{"formula": "tetragonal lanthanum yttrium antimonide (La₂YSb₂)", "sg": "P4/mbm", "xc": "HSE12+SOC", "N(E) within ~0.2 eV of EF [states/eV per atom]": 0.752}
{"formula": "hexagonal intermetallic Pt₂Cu", "sg": "P6₃/mmc", "case": "(0001) facet, 19.7 Å slab", "xc": "PBEsol+SOC", "remark": "doubtful", "N(E) within ~0.2 eV of EF [states/eV per atom]": 0.976}
{"formula": "half-Heusler TmPtSb", "xc": "DFT-PBEsol", "N(E) within ~0.2 eV of EF [states/eV per atom]": 3.202, "mean Fermi velocity ⟨vF⟩ [10⁵ m/s]": 0.751, "spin polarization near EF [%]": -88.62, "largest atomic spin magnetic moment [μ_B]": 1.517}
{"formula": "trigonal intermetallic Y₃Ag₂Al", "sg": "P-3m1", "case": "(10-10) facet, 8.7 Å slab", "xc": "DFT-PBEsol", "N(E) within ~0.2 eV of EF [states/eV per atom]": 0.853}
{"formula": "tetragonal Co₅GeSi₄", "sg": "P4/m", "xc": "DFT (r2SCAN)", "N(E) within ~0.2 eV of EF [states/eV per atom]": 0.617}
{"formula": "B11 TiAu", "xc": "DFT-PBEsol", "N(E) within ~0.2 eV of EF [states/eV per atom]": 0.523, "mean Fermi velocity ⟨vF⟩ [10⁵ m/s]": 4.240}
{"formula": "ScHf3Te8", "sg": "C2/m", "case": "sheet, 1 layer", "xc": "HSE06+D3(BJ)", "N(E) within ~0.2 eV of EF [states/eV per atom]": 0.163}
{"formula": "AuGa2", "case": "(111) film, about 10 Å thick, with In for the outermost Ga", "xc": "DFT (LDA)", "N(E) within ~0.2 eV of EF [states/eV per atom]": 0.442}
{"formula": "hexagonal TaWCN", "sg": "P-6m2", "case": "(11-20) facet, 5.8 Å slab", "xc": "optB88-vdW", "N(E) within ~0.2 eV of EF [states/eV per atom]": 0.600}
{"formula": "NbW4Mo", "sg": "C2/m", "case": "(100) surface, 7.8 Å film", "xc": "DFT (r2SCAN)", "N(E) within ~0.2 eV of EF [states/eV per atom]": 0.758}
{"formula": "tetragonal intermetallic Rh₄CoGa₅", "sg": "P4/mmm", "case": "(110) facet, 6.3 Å slab", "xc": "hybrid DFT (HSE06)", "N(E) within ~0.2 eV of EF [states/eV per atom]": 0.280, "spin polarization near EF [%]": -1.71}
{"formula": "orthorhombic yttrium nickel boride (Y₂Ni₃B₆)", "sg": "Cmmm", "case": "(010) facet, 12.9 Å slab", "xc": "DFT (r2SCAN)", "N(E) within ~0.2 eV of EF [states/eV per atom]": 0.470}
{"formula": "tetragonal intermetallic Mg₃Sc₄Hf", "sg": "P4/mmm", "case": "(110) facet, 11.4 Å slab", "xc": "DFT (r2SCAN)", "N(E) within ~0.2 eV of EF [states/eV per atom]": 1.216}
{"formula": "tetragonal hafnium palladium silicide (HfPd₂Si₂)", "sg": "I4/mmm", "xc": "vdW-DF3-opt1", "N(E) within ~0.2 eV of EF [states/eV per atom]": 0.493}
{"formula": "tetragonal intermetallic PtIn₂", "sg": "I4/mcm", "case": "(101) facet, 6.4 Å slab", "xc": "hybrid DFT (HSE06)", "N(E) within ~0.2 eV of EF [states/eV per atom]": 0.411}
{"formula": "tetragonal intermetallic Ca₂Mg₅Y", "sg": "I4/mmm", "case": "(100) facet, 5.3 Å slab", "xc": "DFT-PBEsol", "N(E) within ~0.2 eV of EF [states/eV per atom]": 0.944}